Computed values

| Crystal | System | Functional | Remark | 298 K reaction enthalpy [eV] |
|---|---|---|---|---|
| the reaction 4 Zn(C2H5)2(g) + MoI4(g) → Mo(s) + 4 Zn(C2H5)I(g) + 4 C2H4(g) + 2 H2(g) | - | CCSD(T) with measured sublimation enthalpies | - | -1.62 |
| reaction Ru(CH3)Cp(CO)2(g) + (CH3)3CNH2(g) → Ru(s) + 9/2 C2H4(g) + HCN(g) + 2 CO(g) | - | CCSD(T) with measured sublimation enthalpies | - | 4.83 |
| the reaction Ir(cod)Cp(g) + 7/6 HCHO(g) → Ir(s) + 17/6 CpH(g) + 7/6 H2O(g) | cod: 1,5-cyclooctadiene | CCSD(T) with measured sublimation enthalpies | - | 0.34 |
| the reaction Rh(CH2CHCHCH2)Cp(g) + 18 H2O(g) → Rh(s) + 9 CO2(g) + 47/2 H2(g) | - | ωB97M-V with measured sublimation enthalpies | this method missed its lab check | 5.92 |